Computed values

BeTe0.369Se0.631 [F-43m], random alloy by HSE06 -> bandgap calculated with spin–orbit coupling (SOC) 2.75 eV, calculated bowing constant of the band gap 1.01 eV, E_g bowing b including spin-orbit effects 1.06 eV
PtSnSe [#29], (021) slab, terminated by half a plane of Se, with Pt beneath, from the bulk band edges by HSE06 -> ionization potential 5.54 eV
Rb2VO(P2O7) [P212121], (011) surface, ending in O (out of 3 O) over 2 O (out of 3 O) and RbO, from the bulk band edges by HSE06 -> ionization potential 6.93 eV
hafnium zirconate [#7], (La(Zr) + W(Hf)) complex, chemically ordered alloy by HSE06 (remark: some electrons of La_Zr–W_Hf(-5) may be the host's own; La_Zr–W_Hf(-5) may not be converged; La_Zr–W_Hf(-7) may not be converged; some electrons of La_Zr–W_Hf(-7) may be the host's own; the host may rearrange around La_Zr–W_Hf(-7)) -> transition level (7−/5−) above E_v 5.57 eV, transition level (7−/5−) below E_c 0.01 eV